First-principles data

Q: What does r2SCAN0 give for ScGa$_2$AlN$_4$ in Pm ([100], [010] shear strain component = +4.5%)?
A: The computed VBM–CBM gap is 4.9 eV.

Experimentally, unstrained SrSnO3 (Pnma) has a band gap of 4.16 eV.
Task: estimate the AM05 result for orthorhombic perovskite strontium stannate in Pnma ([001], [010] shear strain component = +1.8%).
Answer: computed VBM–CBM gap 2.1 eV

Task: estimate the r2SCAN meta-GGA result for TiPd2Ag4 in C2/m (+1% uniaxial strain along [010], other dimensions held).
Answer: computed VBM–CBM gap 0.0 eV

Q: What does HSE06 hybrid DFT give for Cu2HgPbS3Se in Cc?
A: The computed VBM–CBM gap is 0.0 eV.

Task: estimate the PBE0 result for Be$_3$ZnS$_2$Te$_2$ in P3m1.
Answer: computed VBM–CBM gap 2.4 eV

Task: estimate the DFT (PBEsol) result for PdPtCu$_4$Zn$_6$ in I4/mmm.
Answer: computed VBM–CBM gap 0.0 eV

Q: What does HSE06 hybrid DFT give for YSe2 in P4/nmm?
A: The computed VBM–CBM gap is 0.0 eV.

Task: estimate the HSE06 hybrid DFT result for Cd$_4$Te$_2$SSe in Cm.
Answer: computed VBM–CBM gap 1.4 eV